First-principles data

| crystal | space group | system | method | remark | result |
|---|---|---|---|---|---|
| sapphire (aluminum oxide) | - | Ru incorporated on the Al sublattice, charge +1, spin 1, about C1 symmetry, nucleus: Al with 6 O at 1.83 to 2.02 Å, 2.85 Å from the atom with the most spin | HSE | - | aluminum-27 nuclear quadrupole coupling eQV_zz/h -2.73 MHz; EFG asymmetry parameter η 0.21; ∫(ρ↑ − ρ↓) dV over the atom's Voronoi cell 0.003 electrons; atomic s spin population ρ$_{s}$ (PAW sphere) 0.002 electrons; PAW-sphere p spin population of the atom 0.001 electrons |
| wurtzite AlN | P63mc | B on Al's site next to S on N's site, charge 0, spin 1/2, about Cs symmetry, nucleus: Al with 4 N at 1.88 to 1.92 Å, 2.49 Å from the atom with the most spin, mean of 2 alike | HSE | this charge is never the stable one | aluminum-27 nuclear quadrupole coupling eQV_zz/h -1.87 MHz; EFG asymmetry parameter η 0.57; ∫(ρ↑ − ρ↓) dV over the atom's Voronoi cell 0.064 electrons; atomic s spin population ρ$_{s}$ (PAW sphere) -0.001 electrons; PAW-sphere p spin population of the atom 0.009 electrons; integrated d spin density inside the atomic PAW sphere 0.013 electrons |